Computed values

formula & theory & remark & metal work function after separation from the dielectric [eV] & unrelaxed W$_{sep}$ [J/m^2] \\
\hline
NiSi3 on amorphous Al2O3 & r2SCAN & a learned potential made the glass & 4.72 & 1.56 \\
Al$_3$Hf/HfO$_2$ & r2SCAN & a learned potential made the glass & 4.12 & 2.11 \\
Bi3Ta on amorphous ZrO2 & r2SCAN & a learned potential made the glass & 4.05 & 0.498 \\
Pt$_3$W/HfO$_2$ & r2SCAN & a learned potential made the glass & 4.97 & 1.85 \\
AlSi/Al$_2$O$_3$ & r2SCAN & a learned potential made the glass & 4.23 & 2.04 \\
Sc/Al$_2$O$_3$ & r2SCAN & a learned potential made the glass & 3.19 & 4.40 \\
Bi$_3$Sr/HfO$_2$ & r2SCAN & a learned potential made the glass & 2.60 & 1.34 \\
Hf$_3$Pb/Al$_2$O$_3$ & r2SCAN & a learned potential made the glass & 3.71 & 1.57 \\
Pb3Zr on amorphous Al2O3 & r2SCAN & a learned potential made the glass & 3.88 & 0.447 \\
LaTi/HfO$_2$ & r2SCAN & a learned potential made the glass & 2.77 & 3.18 \\
Zn3Sn on amorphous HfO2 & r2SCAN & a learned potential made the glass & 4.24 & 0.758 \\
AgTi on amorphous ZrO2 & r2SCAN & a learned potential made the glass & 3.68 & 2.62 \\